Relaxed structures from a DFT study of these cases:
- tricarbonyl(trimethylenemethane)ruthenium adsorbed on a full inhibitor layer of hexafluoroacetylacetone (enol) (bound by Hhfac → C5HO2F6* + ½ H2; 2.5 per nm²) on bare Ru(0001)
- the reaction Ru(tmm)(CO)3 → C7H5O3Ru* + H* (by C-H scission; Ru(tmm)(CO)3 = tricarbonyl(trimethylenemethane)ruthenium) at a full inhibitor layer of hexafluoroacetylacetone (enol) (bound by Hhfac → C5HO2F6* + ½ H2; 2.5 per nm²) on bare Ru(0001)
- the reaction [C5HF6O2]* + Ru(tmm)(CO)3 → [C5HF6O2]Ru(tmm)(CO)2* + CO (Ru(tmm)(CO)3 = tricarbonyl(trimethylenemethane)ruthenium) at a full inhibitor layer of hexafluoroacetylacetone (enol) (bound by Hhfac → C5HO2F6* + ½ H2; 2.5 per nm²) on bare Ru(0001)
- tricarbonyl(trimethylenemethane)ruthenium adsorbed on a full inhibitor layer of hexafluoroacetylacetone (enol) (bound by Hhfac → C5HO2F6* + ½ H2; 2.5 per nm²), less one molecule per cell, on bare Ru(0001)
- the reaction [C5HF6O2]* + Ru(tmm)(CO)3 → [C5HF6O2]Ru(tmm)(CO)2* + CO (Ru(tmm)(CO)3 = tricarbonyl(trimethylenemethane)ruthenium) at a full inhibitor layer of hexafluoroacetylacetone (enol) (bound by Hhfac → C5HO2F6* + ½ H2; 2.5 per nm²), less one molecule per cell, on bare Ru(0001)
- the reaction Ru(tmm)(CO)3 → Ru(tmm)(CO)3* (between the inhibitors; Ru(tmm)(CO)3 = tricarbonyl(trimethylenemethane)ruthenium) at a full inhibitor layer of hexafluoroacetylacetone (enol) (bound by Hhfac → C5HO2F6* + ½ H2; 2.5 per nm²), less one molecule per cell, on bare Ru(0001)
- the reaction Ru(tmm)(CO)3 → C7H5O3Ru* + H* (by C-H scission; Ru(tmm)(CO)3 = tricarbonyl(trimethylenemethane)ruthenium) at a full inhibitor layer of hexafluoroacetylacetone (enol) (bound by Hhfac → C5HO2F6* + ½ H2; 2.5 per nm²), less one molecule per cell, on bare Ru(0001)

They can include metastable forms and reference structures, such as a clean host or a free molecule. Learned potentials proposed many of the starting structures, and made any amorphous part.

A slab (C21F18H9O8Ru101), relaxed in r2SCAN+rVV10 with the first 50 atoms held:
157
Lattice="13.485 0 0 -6.7425 11.6784 0 0 0 27.5" pbc="T T F"
Ru 0 1.557 6
Ru 2.697 1.557 6
Ru 5.394 1.557 6
Ru 8.091 1.557 6
Ru 10.788 1.557 6
Ru -1.349 3.893 6
Ru 1.348 3.893 6
Ru 4.045 3.893 6
Ru 6.742 3.893 6
Ru 9.439 3.893 6
Ru -2.697 6.229 6
Ru 0 6.229 6
Ru 2.697 6.229 6
Ru 5.394 6.229 6
Ru 8.091 6.229 6
Ru -4.046 8.564 6
Ru -1.349 8.564 6
Ru 1.348 8.564 6
Ru 4.045 8.564 6
Ru 6.742 8.564 6
Ru -5.394 10.9 6
Ru -2.697 10.9 6
Ru 0 10.9 6
Ru 2.697 10.9 6
Ru 5.394 10.9 6
Ru 1.348 0.779 8.126
Ru 4.045 0.779 8.126
Ru 6.742 0.779 8.126
Ru 9.439 0.779 8.126
Ru 12.136 0.779 8.126
Ru 0 3.114 8.126
Ru 2.697 3.114 8.126
Ru 5.394 3.114 8.126
Ru 8.091 3.114 8.126
Ru 10.788 3.114 8.126
Ru -1.349 5.45 8.126
Ru 1.348 5.45 8.126
Ru 4.045 5.45 8.126
Ru 6.742 5.45 8.126
Ru 9.439 5.45 8.126
Ru -2.697 7.786 8.126
Ru 0 7.786 8.126
Ru 2.697 7.786 8.126
Ru 5.394 7.786 8.126
Ru 8.091 7.786 8.126
Ru -4.046 10.121 8.126
Ru -1.349 10.121 8.126
Ru 1.348 10.121 8.126
Ru 4.045 10.121 8.126
Ru 6.742 10.121 8.126
Ru 8.093 1.549 10.239
Ru -0.009 1.564 10.24
Ru -1.363 3.899 10.231
Ru 1.372 3.893 10.235
Ru 6.724 3.87 10.228
Ru -2.682 6.229 10.244
Ru 5.398 6.226 10.228
Ru 8.087 6.225 10.225
Ru -4.06 8.551 10.224
Ru -1.356 8.571 10.238
Ru 1.323 8.562 10.24
Ru 4.042 8.569 10.246
Ru -2.712 10.911 10.243
Ru -0.003 10.908 10.24
Ru 5.415 10.884 10.234
Ru 2.691 1.565 10.276
Ru 5.381 1.551 10.273
Ru 10.796 1.571 10.269
Ru 4.05 3.895 10.271
Ru 9.458 3.881 10.253
Ru 0.001 6.242 10.255
Ru 2.703 6.233 10.273
Ru 6.753 8.589 10.28
Ru -5.4 10.915 10.251
Ru 2.693 10.908 10.255
Ru 9.433 0.736 12.312
Ru 12.145 0.706 12.324
Ru 6.732 0.775 12.283
Ru 2.708 3.128 12.302
Ru 5.37 3.075 12.304
Ru 8.095 3.094 12.304
Ru 0.028 3.167 12.267
Ru 1.377 5.432 12.3
Ru 6.753 5.419 12.258
Ru -1.354 5.489 12.312
Ru 4.104 5.494 12.343
Ru 9.422 5.5 12.286
Ru -2.709 7.804 12.261
Ru 2.667 7.827 12.281
Ru 5.364 7.771 12.281
Ru 8.06 7.759 12.346
Ru -4.002 10.116 12.268
Ru -1.35 10.119 12.252
Ru 1.385 10.081 12.301
Ru 4.068 10.107 12.26
Ru 4.005 0.73 12.366
Ru 1.346 0.893 12.453
Ru 10.708 3.11 12.516
Ru -0.049 7.805 12.46
Ru 6.742 10.096 12.52
C -1.328 3.987 13.915
O 5.074 6.641 14.015
O -3.598 11.195 13.97
H 8.13 2.976 14.164
C 9.278 3.127 14.223
C 6.333 6.033 14.217
O 1.76 9.269 14.189
O 12.253 0.187 14.347
O 9.488 5.882 14.319
C 1.883 0.032 14.363
O -1.399 5.124 14.418
O 1.657 5.52 14.397
C 0.511 8.822 14.402
C 9.317 0.669 14.478
Ru -0.78 2.212 14.477
C 7.409 7.085 14.455
C 0.203 7.421 14.548
C -5.858 10.6 14.466
H 8.233 0.676 14.611
C 6.209 10.713 14.557
C 9.882 1.956 14.787
H 9.447 4.036 14.778
C 8.732 6.757 14.834
H -5.461 9.707 14.932
C 1.19 6.453 15.045
H -0.752 7.242 15.046
H 7.018 7.908 15.029
F -0.24 11.045 15.002
H 3.023 11.489 14.965
F 5.298 4.063 15.094
F 4.276 9.428 15.09
F -1.651 9.419 15.221
C -0.345 9.731 15.289
C 6.148 5.076 15.388
F 2.644 1.961 15.591
C 5.404 9.953 15.612
C 2.185 0.704 15.714
C 10.966 2.188 15.726
F 7.306 4.514 15.783
C 0.073 3.006 15.906
C -4.162 7.353 16.13
H 10.87 3.139 16.245
F -2.864 7.069 16.246
F -4.302 8.683 16.226
F 6.061 8.974 16.243
F 3.129 0.013 16.377
H 11.167 1.36 16.398
F 1.108 0.712 16.525
F 5.639 5.711 16.454
C 1.69 6.61 16.498
F 2.33 7.786 16.602
F 0.04 9.59 16.564
F 5.015 10.81 16.575
O 0.5 3.643 16.765
F 2.525 5.645 16.841
F 8.684 6.803 17.175
F 0.65 6.624 17.339

A slab (C22F18H9O9Ru101), relaxed in r2SCAN+rVV10 with the first 50 atoms held:
159
Lattice="13.485 0 0 -6.7425 11.6784 0 0 0 27.5" pbc="T T F"
Ru 0 1.557 6
Ru 2.697 1.557 6
Ru 5.394 1.557 6
Ru 8.091 1.557 6
Ru 10.788 1.557 6
Ru -1.349 3.893 6
Ru 1.348 3.893 6
Ru 4.045 3.893 6
Ru 6.742 3.893 6
Ru 9.439 3.893 6
Ru -2.697 6.229 6
Ru 0 6.229 6
Ru 2.697 6.229 6
Ru 5.394 6.229 6
Ru 8.091 6.229 6
Ru -4.046 8.564 6
Ru -1.349 8.564 6
Ru 1.348 8.564 6
Ru 4.045 8.564 6
Ru 6.742 8.564 6
Ru -5.394 10.9 6
Ru -2.697 10.9 6
Ru 0 10.9 6
Ru 2.697 10.9 6
Ru 5.394 10.9 6
Ru 1.348 0.779 8.126
Ru 4.045 0.779 8.126
Ru 6.742 0.779 8.126
Ru 9.439 0.779 8.126
Ru 12.136 0.779 8.126
Ru 0 3.114 8.126
Ru 2.697 3.114 8.126
Ru 5.394 3.114 8.126
Ru 8.091 3.114 8.126
Ru 10.788 3.114 8.126
Ru -1.349 5.45 8.126
Ru 1.348 5.45 8.126
Ru 4.045 5.45 8.126
Ru 6.742 5.45 8.126
Ru 9.439 5.45 8.126
Ru -2.697 7.786 8.126
Ru 0 7.786 8.126
Ru 2.697 7.786 8.126
Ru 5.394 7.786 8.126
Ru 8.091 7.786 8.126
Ru -4.046 10.121 8.126
Ru -1.349 10.121 8.126
Ru 1.348 10.121 8.126
Ru 4.045 10.121 8.126
Ru 6.742 10.121 8.126
Ru -0.01 1.556 10.242
Ru 8.096 1.551 10.237
Ru -1.36 3.899 10.223
Ru 1.361 3.891 10.241
Ru 6.726 3.867 10.218
Ru -2.694 6.22 10.24
Ru 5.394 6.228 10.223
Ru 8.083 6.229 10.228
Ru -4.064 8.543 10.23
Ru -1.357 8.575 10.235
Ru 1.331 8.577 10.243
Ru 4.056 8.573 10.243
Ru -5.401 10.895 10.244
Ru -2.699 10.906 10.234
Ru 0 10.895 10.239
Ru 2.705 1.57 10.259
Ru 5.39 1.554 10.276
Ru 10.791 1.583 10.264
Ru 4.045 3.89 10.265
Ru 9.443 3.876 10.251
Ru -0.002 6.231 10.257
Ru 2.706 6.215 10.259
Ru 6.752 8.588 10.284
Ru 2.689 10.894 10.251
Ru 5.406 10.894 10.258
Ru 2.697 7.805 12.246
Ru -4.01 10.124 12.235
Ru 9.472 0.728 12.283
Ru 12.161 0.74 12.331
Ru 1.395 0.781 12.339
Ru 6.739 0.769 12.298
Ru 0.002 3.09 12.323
Ru 2.72 3.144 12.332
Ru 5.382 3.059 12.319
Ru 6.737 5.411 12.254
Ru -1.372 5.505 12.296
Ru 1.364 5.462 12.296
Ru 4.102 5.493 12.325
Ru 9.405 5.48 12.261
Ru -2.709 7.789 12.265
Ru -0.005 7.765 12.3
Ru 5.366 7.766 12.285
Ru -1.346 10.135 12.267
Ru 4.06 10.107 12.27
Ru 4.037 0.707 12.351
Ru 8.139 3.043 12.392
Ru 8.082 7.74 12.422
Ru 1.363 10.065 12.404
Ru 6.732 10.124 12.507
Ru 10.757 3.143 12.564
H 6.772 2.311 13.387
O 4.941 6.582 13.997
O -3.554 11.139 13.951
C 0.912 2.858 14.1
C 9.278 3.064 14.083
C -1.543 4.266 14.119
O 9.255 5.735 14.233
C 6.214 5.99 14.221
C 1.959 0.032 14.333
O 1.943 9.424 14.308
O 12.411 0.412 14.356
C 9.487 0.618 14.392
O -1.522 5.456 14.428
O 1.541 5.732 14.377
C 0.216 7.732 14.412
C -5.837 10.662 14.43
H 8.408 0.523 14.505
O 2.026 3.143 14.474
C 7.238 7.05 14.467
C 0.683 9.121 14.468
C 8.629 6.844 14.556
C 6.254 10.892 14.561
Ru -1.014 2.58 14.749
H 9.185 3.966 14.676
C 9.849 1.959 14.793
F -1.411 10.19 14.823
H -0.767 7.615 14.871
F -2.867 8.08 14.912
H -5.492 9.75 14.895
H 3.243 11.487 14.908
C 1.097 6.698 14.99
H 6.865 7.916 14.991
F 5.165 4.018 15.062
F 4.402 9.462 15.11
C 6.039 5.006 15.368
C -0.18 10.016 15.369
C -3.976 7.584 15.55
C 5.468 10.114 15.619
F 0.321 11.223 15.605
C 2.314 0.581 15.728
F 3.377 1.387 15.718
F 7.189 4.427 15.735
C 10.658 2.223 15.952
F -4.55 8.594 16.195
F 6.204 9.212 16.284
F 1.301 1.192 16.357
C -0.429 3.237 16.393
H 10.417 3.149 16.467
F 5.544 5.629 16.454
F -3.523 6.732 16.473
C 1.464 6.773 16.488
F 4.995 10.963 16.546
F -4.092 11.207 16.516
H 10.838 1.38 16.608
F -0.373 9.428 16.556
F 2.101 7.927 16.741
F 2.245 5.768 16.851
F 0.343 6.743 17.22
O -0.106 3.755 17.363

A slab (C22F18H9O9Ru101), relaxed in r2SCAN+rVV10 with the first 50 atoms held:
159
Lattice="13.485 0 0 -6.7425 11.6784 0 0 0 27.5" pbc="T T F"
Ru 0 1.557 6
Ru 2.697 1.557 6
Ru 5.394 1.557 6
Ru 8.091 1.557 6
Ru 10.788 1.557 6
Ru -1.349 3.893 6
Ru 1.348 3.893 6
Ru 4.045 3.893 6
Ru 6.742 3.893 6
Ru 9.439 3.893 6
Ru -2.697 6.229 6
Ru 0 6.229 6
Ru 2.697 6.229 6
Ru 5.394 6.229 6
Ru 8.091 6.229 6
Ru -4.046 8.564 6
Ru -1.349 8.564 6
Ru 1.348 8.564 6
Ru 4.045 8.564 6
Ru 6.742 8.564 6
Ru -5.394 10.9 6
Ru -2.697 10.9 6
Ru 0 10.9 6
Ru 2.697 10.9 6
Ru 5.394 10.9 6
Ru 1.348 0.779 8.126
Ru 4.045 0.779 8.126
Ru 6.742 0.779 8.126
Ru 9.439 0.779 8.126
Ru 12.136 0.779 8.126
Ru 0 3.114 8.126
Ru 2.697 3.114 8.126
Ru 5.394 3.114 8.126
Ru 8.091 3.114 8.126
Ru 10.788 3.114 8.126
Ru -1.349 5.45 8.126
Ru 1.348 5.45 8.126
Ru 4.045 5.45 8.126
Ru 6.742 5.45 8.126
Ru 9.439 5.45 8.126
Ru -2.697 7.786 8.126
Ru 0 7.786 8.126
Ru 2.697 7.786 8.126
Ru 5.394 7.786 8.126
Ru 8.091 7.786 8.126
Ru -4.046 10.121 8.126
Ru -1.349 10.121 8.126
Ru 1.348 10.121 8.126
Ru 4.045 10.121 8.126
Ru 6.742 10.121 8.126
Ru 8.1 1.55 10.24
Ru -0.007 1.554 10.243
Ru -1.36 3.895 10.225
Ru 1.36 3.889 10.242
Ru 6.725 3.866 10.216
Ru 9.442 3.876 10.25
Ru -2.695 6.216 10.239
Ru 5.394 6.227 10.224
Ru 8.083 6.228 10.229
Ru -4.064 8.543 10.229
Ru -1.359 8.576 10.225
Ru 1.335 8.576 10.236
Ru 4.053 8.571 10.246
Ru -5.4 10.897 10.246
Ru -2.699 10.908 10.232
Ru 0.003 10.894 10.231
Ru 2.692 10.894 10.245
Ru 2.706 1.571 10.262
Ru 5.391 1.556 10.278
Ru 10.793 1.583 10.267
Ru 4.045 3.892 10.269
Ru -0.001 6.226 10.254
Ru 2.708 6.218 10.265
Ru 6.751 8.588 10.285
Ru 5.409 10.894 10.262
Ru -4.002 10.122 12.234
Ru -1.336 10.135 12.248
Ru 9.463 0.72 12.287
Ru 12.164 0.736 12.332
Ru 6.744 0.758 12.298
Ru 0.002 3.088 12.327
Ru 2.72 3.147 12.337
Ru 5.381 3.061 12.322
Ru 6.741 5.41 12.253
Ru -1.37 5.498 12.295
Ru 1.365 5.466 12.298
Ru 4.106 5.497 12.332
Ru 9.407 5.48 12.265
Ru -2.706 7.79 12.259
Ru -0.026 7.762 12.276
Ru 2.678 7.819 12.264
Ru 5.367 7.767 12.289
Ru 4.066 10.11 12.267
Ru 4.043 0.701 12.354
Ru 1.409 0.778 12.351
Ru 8.134 3.049 12.389
Ru 8.08 7.74 12.414
Ru 1.342 10.049 12.421
Ru 6.738 10.121 12.51
Ru 10.754 3.138 12.567
H 6.776 2.318 13.38
O 4.976 6.59 14.002
O -3.493 11.11 13.959
C 0.904 2.859 14.105
C 9.266 3.063 14.082
C -1.536 4.265 14.137
O 9.299 5.76 14.242
C 6.249 5.997 14.223
O 2.083 9.192 14.168
C 2.012 0.018 14.329
O 12.429 0.404 14.352
C 9.421 0.605 14.401
O -1.504 5.457 14.429
O 1.468 5.749 14.382
C 0.149 7.767 14.383
C 0.783 9.105 14.438
C -5.8 10.66 14.428
O 2.014 3.15 14.484
C 7.273 7.059 14.476
H 8.345 0.523 14.574
C 8.664 6.859 14.572
C 6.287 10.89 14.563
Ru -1.032 2.566 14.747
H 9.199 3.969 14.673
C 9.816 1.948 14.79
H -0.823 7.776 14.873
F -2.91 8.251 14.898
H -5.465 9.746 14.896
H 3.198 11.479 14.907
C 0.942 6.678 14.989
H 6.894 7.92 15.002
F -0.394 11.16 15.043
F 5.2 4.024 15.066
F 4.425 9.494 15.144
C 6.072 5.014 15.372
C 0.254 10.075 15.534
C -3.949 7.637 15.555
C 5.507 10.127 15.636
C 2.361 0.578 15.718
F 3.414 1.397 15.7
F 7.223 4.439 15.743
C 10.633 2.199 15.944
F 1.34 1.184 16.339
F -4.582 8.572 16.255
F 6.236 9.216 16.296
F -0.623 9.459 16.336
F 1.257 10.522 16.291
C -0.468 3.15 16.429
F -3.392 6.795 16.426
H 10.401 3.124 16.466
F 5.575 5.638 16.456
C 1.148 6.682 16.518
F -4.037 11.215 16.515
H 10.81 1.352 16.595
F 5.061 10.989 16.566
F 1.888 5.662 16.921
F 1.759 7.824 16.877
F -0.042 6.634 17.13
O -0.178 3.602 17.44
